Computed values

[r2SCAN+rVV10 shifted to the HSE06 gap] C5H5O2N3 in P21/m: absorption threshold for vertical transitions at α = 1 μm⁻¹ = 5.35 eV, calculated absorption onset relative to the band gap = 0.12 eV, absorption threshold for vertical transitions at α = 10 μm⁻¹ = 5.59 eV, absorption coefficient at 589 nm from direct transitions = 0.00 per μm, limiting efficiency of a 0.5-micrometre-thick solar cell based on the direct absorption spectrum = 0.0 %
[r2SCAN+rVV10 shifted to the HSE06 gap] CaGeCl4 in C2: absorption threshold for vertical transitions at α = 1 μm⁻¹ = 4.63 eV, calculated absorption onset relative to the band gap = 0.43 eV, absorption threshold for vertical transitions at α = 10 μm⁻¹ = 5.01 eV, absorption coefficient at 589 nm from direct transitions = 0.00 per μm, limiting efficiency of a 0.5-micrometre-thick solar cell based on the direct absorption spectrum = 0.0 %
[r2SCAN shifted to the HSE06 gap] Ti3PbO7 in P21/m: absorption threshold for vertical transitions at α = 1 μm⁻¹ = 3.73 eV, calculated absorption onset relative to the band gap = 0.42 eV, absorption threshold for vertical transitions at α = 10 μm⁻¹ = 4.31 eV, absorption coefficient at 589 nm from direct transitions = 0.00 per μm, limiting efficiency of a 0.5-micrometre-thick solar cell based on the direct absorption spectrum = 0.3 %
[r2SCAN+rVV10 shifted to the HSE06 gap] C14H8Cl2O2 in P2/c: absorption threshold for vertical transitions at α = 1 μm⁻¹ = 3.66 eV, calculated absorption onset relative to the band gap = 0.13 eV, absorption threshold for vertical transitions at α = 10 μm⁻¹ = 4.08 eV, absorption coefficient at 589 nm from direct transitions = 0.00 per μm, limiting efficiency of a 0.5-micrometre-thick solar cell based on the direct absorption spectrum = 0.6 %
[r2SCAN shifted to the HSE06 gap] TiP2O7 in P21/c: absorption threshold for vertical transitions at α = 1 μm⁻¹ = 4.72 eV, calculated absorption onset relative to the band gap = 0.10 eV, absorption threshold for vertical transitions at α = 10 μm⁻¹ = 4.89 eV, absorption coefficient at 589 nm from direct transitions = 0.00 per μm, limiting efficiency of a 0.5-micrometre-thick solar cell based on the direct absorption spectrum = 0.0 %
[r2SCAN+rVV10 shifted to the HSE06 gap] C12H22N4O2 in Fdd2: absorption threshold for vertical transitions at α = 1 μm⁻¹ = 4.11 eV, calculated absorption onset relative to the band gap = 0.10 eV, absorption threshold for vertical transitions at α = 10 μm⁻¹ = 4.25 eV, absorption coefficient at 589 nm from direct transitions = 0.00 per μm, limiting efficiency of a 0.5-micrometre-thick solar cell based on the direct absorption spectrum = 0.0 %
[r2SCAN+rVV10 shifted to the HSE06 gap] C6H7O2P in Pna21: absorption threshold for vertical transitions at α = 1 μm⁻¹ = 5.05 eV, calculated absorption onset relative to the band gap = 0.03 eV, absorption threshold for vertical transitions at α = 10 μm⁻¹ = 5.08 eV, absorption coefficient at 589 nm from direct transitions = 0.00 per μm, limiting efficiency of a 0.5-micrometre-thick solar cell based on the direct absorption spectrum = 0.0 %
[r2SCAN+rVV10 shifted to the HSE06 gap] HgCl2 in Pnma: absorption threshold for vertical transitions at α = 1 μm⁻¹ = 4.57 eV, calculated absorption onset relative to the band gap = 0.44 eV, absorption threshold for vertical transitions at α = 10 μm⁻¹ = 5.04 eV, absorption coefficient at 589 nm from direct transitions = 0.00 per μm, limiting efficiency of a 0.5-micrometre-thick solar cell based on the direct absorption spectrum = 0.0 %
[r2SCAN shifted to the HSE06 gap] LaCrO5H in P21/c: absorption threshold for vertical transitions at α = 1 μm⁻¹ = 4.17 eV, calculated absorption onset relative to the band gap = 0.24 eV, absorption threshold for vertical transitions at α = 10 μm⁻¹ = 4.34 eV, absorption coefficient at 589 nm from direct transitions = 0.00 per μm, limiting efficiency of a 0.5-micrometre-thick solar cell based on the direct absorption spectrum = 0.0 %
[r2SCAN shifted to the HSE06 gap] HfSrO3 in R-3c: absorption threshold for vertical transitions at α = 1 μm⁻¹ = 5.96 eV, calculated absorption onset relative to the band gap = 0.19 eV, absorption threshold for vertical transitions at α = 10 μm⁻¹ = 6.33 eV, absorption coefficient at 589 nm from direct transitions = 0.00 per μm, limiting efficiency of a 0.5-micrometre-thick solar cell based on the direct absorption spectrum = 0.0 %
[r2SCAN shifted to the HSE06 gap] AgBiPdF6 in P42nm: absorption threshold for vertical transitions at α = 1 μm⁻¹ = 3.11 eV, calculated absorption onset relative to the band gap = 0.04 eV, absorption threshold for vertical transitions at α = 10 μm⁻¹ = 3.23 eV, absorption coefficient at 589 nm from direct transitions = 0.00 per μm, limiting efficiency of a 0.5-micrometre-thick solar cell based on the direct absorption spectrum = 3.4 %
[r2SCAN+rVV10 shifted to the HSE06 gap] C12H22Cl2MgN10O6 in P-1: absorption threshold for vertical transitions at α = 1 μm⁻¹ = 4.04 eV, calculated absorption onset relative to the band gap = 0.09 eV, absorption threshold for vertical transitions at α = 10 μm⁻¹ = 4.13 eV, absorption coefficient at 589 nm from direct transitions = 0.00 per μm, limiting efficiency of a 0.5-micrometre-thick solar cell based on the direct absorption spectrum = 0.0 %
[r2SCAN shifted to the HSE06 gap] CuNa4KO2S in P4/mmm: absorption threshold for vertical transitions at α = 1 μm⁻¹ = 3.65 eV, calculated absorption onset relative to the band gap = 0.55 eV, absorption threshold for vertical transitions at α = 10 μm⁻¹ = 4.52 eV, absorption coefficient at 589 nm from direct transitions = 0.00 per μm, limiting efficiency of a 0.5-micrometre-thick solar cell based on the direct absorption spectrum = 1.2 %
[r2SCAN+U shifted to the HSE06 gap] Cr2O3 in R-3c: absorption threshold for vertical transitions at α = 1 μm⁻¹ = 4.57 eV, calculated absorption onset relative to the band gap = 0.04 eV, absorption threshold for vertical transitions at α = 10 μm⁻¹ = 4.65 eV, absorption coefficient at 589 nm from direct transitions = 0.00 per μm, limiting efficiency of a 0.5-micrometre-thick solar cell based on the direct absorption spectrum = 0.0 %
[r2SCAN+rVV10 shifted to the HSE06 gap] NpNaBr4 in Imma: absorption threshold for vertical transitions at α = 1 μm⁻¹ = 3.30 eV, calculated absorption onset relative to the band gap = 0.18 eV, absorption threshold for vertical transitions at α = 10 μm⁻¹ = 3.39 eV, absorption coefficient at 589 nm from direct transitions = 0.00 per μm, limiting efficiency of a 0.5-micrometre-thick solar cell based on the direct absorption spectrum = 2.3 %
[r2SCAN+rVV10 shifted to the HSE06 gap] MFM-300(In) (C16H8In2O10): absorption threshold for vertical transitions at α = 1 μm⁻¹ = 4.42 eV, calculated absorption onset relative to the band gap = 0.01 eV, absorption threshold for vertical transitions at α = 10 μm⁻¹ = 4.53 eV, absorption coefficient at 589 nm from direct transitions = 0.00 per μm, limiting efficiency of a 0.5-micrometre-thick solar cell based on the direct absorption spectrum = 0.0 %